We ran r²SCAN+U+rVV10 on Cl3NaV (#63) and found that its net magnetic moment μ is 0.0 μB per atom.
When Na6O8S2 (#156) is calculated with r²SCAN, the net magnetic moment μ is 0.0 μB per atom.
We ran r²SCAN on GaIrMg2 (#225) and found that its net magnetic moment μ is 0.0 μB per atom.
We ran r²SCAN0 on magnesium metaborate (#4) and found that its net magnetic moment μ is 0.0 μB per atom.
When ErOsSi (Cmcm) is calculated with r²SCAN (remark: 4f moments left out), the net magnetic moment μ is 0.0 μB per atom.
When LiMnF4 (C2/c) is calculated with r²SCAN+U+rVV10, the net magnetic moment μ is 0.0 μB per atom.
When Cu4Sb3Sr (#123) is calculated with r²SCAN, the net magnetic moment μ is 0.0 μB per atom.
We ran GGA-PBE on ReTi (#221) and found that its net magnetic moment μ is 0.0 μB per atom.
We ran r²SCAN+U on F6MnZn (#148) and found that its net magnetic moment μ is 0.4 μB per atom. As measured, it has a saturation moment per atom of 0.359 μB (LiSbF6 type, 4.2 K, magnetization vs 1/H).
We ran r²SCAN on KCeSe4 (P4/nbm) and found that its net magnetic moment μ is 0.2 μB per atom.
We ran HSE on Cd3I4Se2Te (#6) and found that its net magnetic moment μ is 0.0 μB per atom.
When FeO6Tl3 (#206) is calculated with r²SCAN, the net magnetic moment μ is 0.0 μB per atom.